Ag2 Mg1 Sn1 Te4 (space group I4̄, tetragonal) by r2SCAN+rVV10 => electron mass (in the ab plane) 0.16 m_e, electron mass (along c) 0.16 m_e
Ac1 H8 Li2 Rh1 (space group P3̄m1, trigonal) by r2SCAN => electron mass (in the ab plane) 0.56 m_e, electron mass (along c) 0.43 m_e
PbO₂ (lead dioxide) (space group I4₁/amd, tetragonal) by r2SCAN => electron mass (in the ab plane) 0.26 m_e, electron mass (along c) 0.16 m_e
RbAgNiCl6 (space group P312) by r2SCAN+U+rVV10 => electron mass (in the ab plane) 8.8 m_e
K2 S6 Sc2 Sn1 (space group C2/m, monoclinic) by r2SCAN+rVV10 => electron mass (along a) 0.48 m_e, electron mass (along b) 0.50 m_e, electron mass (normal to the ab plane) 12 m_e
Bi1 Rb1 S3 Zn1 (space group P2₁/m, monoclinic) by r2SCAN+rVV10 => electron mass (along b) 0.47 m_e, electron mass (at 2° from [101]) 0.49 m_e, electron mass (at 3° from [10−1]) 9.3 m_e
In1 Rb1 S4 Sc2 (space group P6̄m2, hexagonal) by r2SCAN => electron mass (in the ab plane) 0.71 m_e, electron mass (along c) 4.3 m_e
Cd3AsBrCl2 (space group Pm) by r2SCAN+rVV10 => electron mass (along b) 0.16 m_e, electron mass (at 6° from c) 0.21 m_e, electron mass (at 6° from the normal to the bc plane) 0.26 m_e
Cu1 Np1 O5 Sr1 (space group P1̄, triclinic) by r2SCAN => electron mass (at 17° from [01−1]) 1.7 m_e, electron mass (at 4° from [011]) 3.7 m_e
C₁₂H₂₃N₂P (space group Cmc2₁, orthorhombic) by r2SCAN+rVV10 => electron mass (along c) 2.3 m_e, electron mass (along b) 4.7 m_e, electron mass (along a) 9.7 m_e
Co1 Cu1 Mn1 O4 (space group P4₁22, tetragonal) by r2SCAN+U => electron mass (in the ab plane) 1.4 m_e, electron mass (along c) 0.88 m_e
RbLiZnS2 (space group I-4m2) by r2SCAN => electron mass (in the ab plane) 0.26 m_e, electron mass (along c) 0.36 m_e
CoTcCl6 (space group C2/m) by r2SCAN+U+rVV10 => electron mass (along b) 25 m_e, electron mass (normal to the ab plane) 33 m_e, electron mass (along a) 47 m_e
Ho1 Pm1 Rb2 S4 (space group P2/m, monoclinic) by r2SCAN+rVV10 => electron mass (along b) 0.49 m_e, electron mass (at 4° from a) 0.55 m_e, electron mass (at 4° from the normal to the ab plane) 0.72 m_e
Co3 Li7 Mn2 O12 (space group C2/m, monoclinic) by r2SCAN+U => electron mass (at 3° from a) 5.1 m_e, electron mass (along b) 5.2 m_e, electron mass (at 3° from the normal to the ab plane) 16 m_e
Ba3Ce2(CO3)5F2 (space group C2/m) by r2SCAN+U => electron mass (along b) 44 m_e